DFT results

[r2SCAN] amorphous gallium-zinc oxide (1:1 Ga:Zn), O vacancy (charge +1; the missing O was bonded to 1 Ga and 2 Zn; nearest metals Ga at 1.7 Å, Zn at 2.0 Å, Zn at 2.1 Å, Zn at 2.9 Å and Zn at 3.8 Å) (remark: not checked against measurements; a learned potential made the glass; this form is never the stable one in HSE06): rms width of the whole ESR spectrum from In, Ga and H hyperfine coupling = 90.3 mT, rms width of the whole ESR spectrum from In, Ga and H hyperfine coupling with the dominant nucleus omitted = 2.2 mT, spin participation ratio (as a fraction of a cell of about 160 atoms) = 0.037
[r2SCAN] amorphous 1:2:1 indium-gallium-zinc oxide, interstitial H (charge 0; as H on metal; nearest metals Zn at 1.8 Å, Ga at 2.2 Å, In at 3.2 Å, In at 3.3 Å and Ga at 3.3 Å) (remark: not checked against measurements; a learned potential made the glass; the structure isn't a minimum in HSE06; this form is never the stable one in HSE06): rms width of the whole ESR spectrum from In, Ga and H hyperfine coupling = 18.7 mT, rms width of the whole ESR spectrum from In, Ga and H hyperfine coupling with the dominant nucleus omitted = 6.3 mT, spin participation ratio (as a fraction of a cell of about 170 atoms) = 0.026
[HSE06 on r2SCAN geometries] amorphous In-Zn oxide (In:Zn = 1:3), interstitial H (charge 0; as H on metal; nearest metals Zn at 1.6 Å, Zn at 1.7 Å, Zn at 2.8 Å, In at 2.9 Å and Zn at 3.4 Å) (remark: not checked against measurements; a learned potential made the glass; the structure isn't a minimum in HSE06; this form is never the stable one in HSE06): rms width of the whole ESR spectrum from In, Ga and H hyperfine coupling = 11.1 mT, rms width of the whole ESR spectrum from In, Ga and H hyperfine coupling with the dominant nucleus omitted = 8.1 mT, spin participation ratio (as a fraction of a cell of about 150 atoms) = 0.062
[LAK on r2SCAN geometries] amorphous InGaZnO4 cooled from the melt at 3 K/ps, O vacancy (charge +1; the missing O was bonded to 1 In, 1 Ga and 2 Zn; nearest metals Ga at 1.8 Å, Zn at 2.1 Å, Zn at 2.5 Å, In at 2.6 Å and Ga at 3.5 Å) (remark: not checked against measurements; a learned potential made the glass; it may ionize in a larger cell; this form is never the stable one in HSE06): rms width of the whole ESR spectrum from In, Ga and H hyperfine coupling = 57.5 mT, rms width of the whole ESR spectrum from In, Ga and H hyperfine coupling with the dominant nucleus omitted = 14.7 mT, spin participation ratio (as a fraction of a cell of about 170 atoms) = 0.055
[HSE06 on r2SCAN geometries] amorphous 1:1:4 indium-gallium-zinc oxide, O vacancy (charge +1; the missing O was bonded to 1 In and 2 Zn; nearest metals Zn at 1.6 Å, Zn at 1.7 Å, Zn at 2.7 Å, In at 3.0 Å and In at 3.1 Å) (remark: not checked against measurements; a learned potential made the glass; it may ionize in a larger cell; this form is never the stable one in HSE06): rms width of the whole ESR spectrum from In, Ga and H hyperfine coupling = 7.7 mT, rms width of the whole ESR spectrum from In, Ga and H hyperfine coupling with the dominant nucleus omitted = 5.7 mT, spin participation ratio (as a fraction of a cell of about 160 atoms) = 0.046
[HSE06 on r2SCAN geometries] amorphous In-Zn oxide (In:Zn = 1:2), interstitial H (charge 0; as H on metal; nearest metals Zn at 1.7 Å, In at 2.2 Å, Zn at 2.3 Å, Zn at 2.7 Å and In at 3.2 Å) (remark: not checked against measurements; a learned potential made the glass; the structure isn't a minimum in HSE06; this form is never the stable one in HSE06): rms width of the whole ESR spectrum from In, Ga and H hyperfine coupling = 25.9 mT, rms width of the whole ESR spectrum from In, Ga and H hyperfine coupling with the dominant nucleus omitted = 17.3 mT, spin participation ratio (as a fraction of a cell of about 160 atoms) = 0.045
[LAK on r2SCAN geometries] amorphous 2:1:2 indium-gallium-zinc oxide, O vacancy (charge +1; the missing O was bonded to 3 In and 1 Zn; nearest metals In at 2.0 Å, Zn at 2.1 Å, In at 2.2 Å, In at 2.6 Å and Zn at 3.6 Å) (remark: not checked against measurements; a learned potential made the glass; this form is never the stable one in HSE06): rms width of the whole ESR spectrum from In, Ga and H hyperfine coupling = 368.2 mT, rms width of the whole ESR spectrum from In, Ga and H hyperfine coupling with the dominant nucleus omitted = 11.5 mT, spin participation ratio (as a fraction of a cell of about 160 atoms) = 0.045
[HSE06 on r2SCAN geometries] amorphous gallium-zinc oxide (1:2 Ga:Zn), O vacancy (charge +1; the missing O was bonded to 4 Zn; nearest metals Zn at 1.8 Å, Zn at 2.4 Å, Zn at 2.5 Å, Zn at 2.5 Å and Ga at 3.2 Å) (remark: not checked against measurements; a learned potential made the glass; this form is never the stable one in HSE06): rms width of the whole ESR spectrum from In, Ga and H hyperfine coupling = 2.1 mT, rms width of the whole ESR spectrum from In, Ga and H hyperfine coupling with the dominant nucleus omitted = 1.7 mT, spin participation ratio (as a fraction of a cell of about 160 atoms) = 0.043
[r2SCAN] amorphous gallium-zinc oxide (5:1 Ga:Zn), O vacancy holding two H (charge +1; as one H on metal and a hydroxyl; the missing O was bonded to 3 Ga; nearest metals Ga at 1.8 Å, Ga at 1.9 Å, Ga at 2.3 Å, Zn at 2.8 Å and Ga at 3.0 Å) (remark: not checked against measurements; a learned potential made the glass; this form is never the stable one in HSE06): rms width of the whole ESR spectrum from In, Ga and H hyperfine coupling = 115.2 mT, rms width of the whole ESR spectrum from In, Ga and H hyperfine coupling with the dominant nucleus omitted = 5.7 mT, spin participation ratio (as a fraction of a cell of about 170 atoms) = 0.027
[HSE06 on r2SCAN geometries] amorphous 3:1:2 indium-gallium-zinc oxide, O vacancy holding one H (charge 0; with one electron trapped on metals) (remark: not checked against measurements; a learned potential made the glass; such forms are almost never the stable ones; most sites may ionize in a larger cell): square root of the second central moment of the full In, Ga and H EPR hyperfine pattern (mean over 4 sites) = 465.9 mT, rms width of the whole ESR spectrum from In, Ga and H hyperfine splittings (smallest of 4 sites) = 66.9 mT, maximum standard deviation of the full EPR spectrum due to In, Ga and H hyperfine coupling among 4 sites = 754.4 mT, 1σ dispersion across 4 sites of the root-mean-square width of the complete electron paramagnetic resonance spectrum from In, Ga and H hyperfine couplings = 327.6 mT
[HSE06 on r2SCAN geometries] amorphous In-Ga oxide (In:Ga = 1:2), O vacancy (charge +1; the missing O was bonded to 3 Ga; nearest metals Ga at 1.9 Å, Ga at 2.0 Å, Ga at 2.5 Å, In at 3.2 Å and Ga at 3.3 Å) (remark: not checked against measurements; a learned potential made the glass; it may ionize in a larger cell; this form is never the stable one in HSE06): rms width of the whole ESR spectrum from In, Ga and H hyperfine coupling = 114.9 mT, rms width of the whole ESR spectrum from In, Ga and H hyperfine coupling with the dominant nucleus omitted = 19.3 mT, spin participation ratio (as a fraction of a cell of about 180 atoms) = 0.025
[LAK on r2SCAN geometries] amorphous In-Ga-Zn oxide (In:Ga:Zn = 4:2:3), O vacancy (charge +1; the missing O was bonded to 1 In and 2 Ga; nearest metals Ga at 1.8 Å, In at 1.9 Å, Ga at 2.9 Å, In at 3.0 Å and Zn at 3.3 Å) (remark: not checked against measurements; a learned potential made the glass; this form is never the stable one in HSE06): rms width of the whole ESR spectrum from In, Ga and H hyperfine coupling = 280.8 mT, rms width of the whole ESR spectrum from In, Ga and H hyperfine coupling with the dominant nucleus omitted = 27.3 mT, spin participation ratio (as a fraction of a cell of about 170 atoms) = 0.051
[LAK on r2SCAN geometries] amorphous 5:1:6 indium-gallium-zinc oxide, O vacancy (charge +1; the missing O was bonded to 4 In; nearest metals In at 1.7 Å, In at 2.2 Å, In at 2.3 Å, In at 2.4 Å and Zn at 3.7 Å) (remark: not checked against measurements; a learned potential made the glass; it may ionize in a larger cell; this form is never the stable one in HSE06): rms width of the whole ESR spectrum from In, Ga and H hyperfine coupling = 259.2 mT, rms width of the whole ESR spectrum from In, Ga and H hyperfine coupling with the dominant nucleus omitted = 65.6 mT, spin participation ratio (as a fraction of a cell of about 160 atoms) = 0.094
[LAK on r2SCAN geometries] amorphous In-Ga-Zn oxide (In:Ga:Zn = 2:1:3), O vacancy holding one H (charge 0; as H on metal; the missing O was bonded to 2 In and 2 Zn; nearest metals Zn at 1.9 Å, In at 2.0 Å, Zn at 2.0 Å, In at 2.5 Å and In at 3.5 Å) (remark: not checked against measurements; a learned potential made the glass; it may ionize in a larger cell; this form is never the stable one in HSE06): rms width of the whole ESR spectrum from In, Ga and H hyperfine coupling = 550.8 mT, rms width of the whole ESR spectrum from In, Ga and H hyperfine coupling with the dominant nucleus omitted = 14.6 mT, spin participation ratio (as a fraction of a cell of about 160 atoms) = 0.036
[LAK on r2SCAN geometries] amorphous 2:3:1 indium-gallium-zinc oxide, O vacancy holding one H (charge 0; as H on metal; the missing O was bonded to 2 In, 1 Ga and 1 Zn; nearest metals In at 1.9 Å, In at 2.0 Å, In at 2.6 Å, In at 2.8 Å and Ga at 3.4 Å) (remark: not checked against measurements; a learned potential made the glass; this form is never the stable one in HSE06): rms width of the whole ESR spectrum from In, Ga and H hyperfine coupling = 211.1 mT, rms width of the whole ESR spectrum from In, Ga and H hyperfine coupling with the dominant nucleus omitted = 79.5 mT, spin participation ratio (as a fraction of a cell of about 170 atoms) = 0.053
[r2SCAN] amorphous gallium-zinc oxide (2:1 Ga:Zn), O vacancy (charge +1; the missing O was bonded to 2 Ga and 1 Zn; nearest metals Ga at 1.9 Å, Zn at 2.3 Å, Ga at 2.4 Å, Ga at 2.9 Å and Ga at 3.3 Å) (remark: not checked against measurements; a learned potential made the glass; this form is never the stable one in HSE06): rms width of the whole ESR spectrum from In, Ga and H hyperfine coupling = 103.1 mT, rms width of the whole ESR spectrum from In, Ga and H hyperfine coupling with the dominant nucleus omitted = 3.0 mT, spin participation ratio (as a fraction of a cell of about 170 atoms) = 0.027